Computed values

compound	space group	case	functional	remark	electron affinity [eV]	observed
SnSSe	Cm	2D form, 2-layer-thick film	HSE06	doubtful	5.02	-
rock-salt silver bromide(001) surface	-	8.8 Å thick	PBE+D3(BJ)	-	4.49	AgBr (Fm-3m): electron affinity 3.5 eV
antimony phosphate(010) surface	P21/m	14.6 Å thick	r2SCAN	-	2.90	-
TlGaPAs(11-20) surface	P3m1	4.1 Å thick	LDA	-	3.89	-
Mg5Se2Te3	C2/m	(100) surface, 4.6 Å film	PBE0@PBE	-	3.31	-
ZnInAlO4 (zinc indium aluminum oxide)	R3m	(11-20) slab, 6.6 Å thick	r²SCAN+D3(BJ)	-	4.07	-
W3MoS7Te	Cm	sheet, 1 layer	PBE+D3(BJ)	doubtful	3.52	-
InGaNAs(11-20) surface	R3m	7.1 Å thick	RPBE	-	4.18	-